Computed values

- hydroxyl-covered monoclinic HfO2(-111) with OH densities of 2.3 nm⁻² (terminal) and 2.3 nm⁻² (bridging), C atom (in C4H12N2Sb; bonded to 3 H and N; 1.2 Å above the adsorbate-free surface's top heavy atom) of the adsorbed product of the step O-H* + Sb(NMe2)3 → O-Sb(NMe2)2* + HNMe2, adsorbed at an areal density of 0.76/nm²: r2SCAN on r2SCAN+rVV10 geometries (remark: the product may have lower forms) ground-state Bader charge of C 0.25 e
- product complex of the gas-phase protolysis Ni(Me-amd)2 + HI → Ni(Me-amd)I + HMe-amd, singlet; HMe-amd: N,N'-dimethylacetamidine, Me-amd: N,N'-dimethylacetamidinate: ωB97X-D3(BJ) length of the Ni–N bond that is cleaved in the reaction 1.91 Å, Mayer bond order for the nickel–nitrogen bond that undergoes cleavage in the reaction 0.56, length of the H–I bond that is cleaved in the reaction 2.74 Å, Mayer bond order for the hydrogen–iodine bond that undergoes cleavage in the reaction 0.07, distance between the Ni and I atoms that become bonded in the reaction 2.49 Å, Mayer bond order of the Ni–I bond formed in the reaction 0.81
- 3C-SiC(001)-2x1, H-covered except at the site, reaction SiCl2(g) + CH3* → CH2(SiHCl2)* (insertion in a surface bond) at a surface Si atom, H adsorbed on a neighbouring Si atom, 1.52 nm² slab cell: RPBE//r2SCAN+rVV10 (remark: not checked against measurements) adsorption energy of the reactant before it reacts (negative values mean binding) 0.25 eV, reaction energy with the separated reactants as the zero of energy, to the product -0.98 eV
- single Re adatom at a B-type step on Re(0001): r2SCAN+rVV10 shortest distance to an Re atom at the bottom of the step 2.45 Å, Bader atomic charge at the step foot -0.22 e, size of the Hirshfeld local spin moment at the step foot 0.00 μB
- ordered GeSe0.75S0.25 [P-1, triclinic], arsenic substitutional on selenium, ordered compound, not a random alloy, Wyckoff site 2i, 3 × Ge at d_avg = 2.57 Å: DFT-HSE06 (remark: may be too deep; not checked against measurements) (−/0) thermodynamic transition level above the valence band edge 0.19 eV
- a 4-layer stack of WSi2N4 in AbBcBbA CaAbAaC AbBcBbA BcCaCcB stacking, sites lettered from the bottom, anions in capitals: DFT (LDA) (remark: not checked against measurements) lattice constant a (taken from the isolated layer and kept fixed) 2.885 Å, potential step (top vacuum minus bottom vacuum) 140.6 mV, OOP 2D polarization (positive when pointing up) 1.245 pC/m
- amorphous gallium-zinc oxide (1:2 Ga:Zn), O atom (bonded to 1 Ga and 2 Zn; 2.39 Å from the defect) at interstitial H (charge -1; as a hydroxyl; nearest metals Ga at 2.5 Å, Zn at 2.6 Å, Ga at 2.7 Å, Zn at 2.7 Å and Zn at 2.7 Å): DFT-r2SCAN (remark: not checked against measurements; a learned potential made the glass; metals trap two of the electrons, and in HSE06 such forms are almost never as stable as charge +1; without the cell's charged background, about 0.2 eV higher per unit of positive charge; with the core hole its sign may differ) O 1s binding energy shift without final-state effects, relative to the O average in the defect-free film -0.26 eV, O 1s binding energy shift without final-state effects, relative to the same atom in the absence of the defect -0.05 eV
- amorphous In-Ga oxide (In:Ga = 1:5), Ga atom (with a share of the trapped electrons; neighbours O at 1.82, 1.92 and 2.02 Å; nearest metal Ga at 2.56 Å; 1.54 Å from the defect) at an O vacancy (charge 0; the missing O was bonded to 3 Ga; nearest metals Ga at 1.5 Å, Ga at 1.8 Å, Ga at 2.4 Å, Ga at 2.9 Å and In at 3.6 Å): LAK on r2SCAN geometries (remark: such values missed their lab check; a learned potential made the glass) NQCC C_Q for Ga-71 -23.2 MHz, asymmetry parameter of the nuclear quadrupole interaction 0.73